## O-deficient site (V_O) with added H close to the a-HfO₂/a-In₃GaZn₂O₈ interface, z = 5.1 Å into amorphous HfO₂, with z = 0 at interface 1
HSE06 results
remark: one site in one model; shallow levels aren't counted; the passivant doesn't stay bonded at the defect
stable charge q between the valence and conduction band edges of a-In₃GaZn₂O₈: 3 e

## interstitial H near the interface of amorphous Al2O3 on amorphous In3GaZn2O8, 0.2 Å into the amorphous Al2O3 from interface 2, bonded to 1 O at charge +1, bonded to 1 Ga at charge -1
TASK results
remark: one site in one model; shallow levels aren't counted; its depth differs with its charge
stable charge q between the valence and conduction band edges of a-In₃GaZn₂O₈: 1 e